We ran HSE06@PBE on the (010) surface of Ge2N2O in Cmc21 (11.7 Å film) and found that its electron affinity is 4.51 eV.
We ran LDA on a (110) film of mercury telluride HgTe (thickness ~7 Å, S replacing the outermost Te atoms) and found that its electron affinity is 5.17 eV.
When a sheet of MnBi2Se2Te2 in R-3m, No. 166 (number of layers: 2) is calculated with PBE+D3(BJ), the electron affinity is 4.56 eV.
We ran r²SCAN on the (001) surface plane of ordered InP0.5As0.5 in P2_13, No. 198 (t_film = 7.4 Å) (remark: doubtful: the cells may differ in a second way, such as a distortion that only some of them made, so their differences needn't come from the stated change) and found that its electron affinity is 3.87 eV.
When the (110) surface plane of α-Sn in Fd-3m, No. 227 (H-terminated 14.1 Å slab) is calculated with r²SCAN, the electron affinity is 4.44 eV.
When the (0001) surface of β-Ge3N4 in P63/m (4.6 Å film) is calculated with HSE06@PBE, the electron affinity is 5.46 eV.
We ran PBEsol on a sheet of platinum sulfide PtS2 and found that its electron affinity is 4.58 eV.
We ran HSE06@PBE on the (11-20) surface of In2GaAlN4 in P3m1 (6.7 Å film) and found that its electron affinity is 4.42 eV.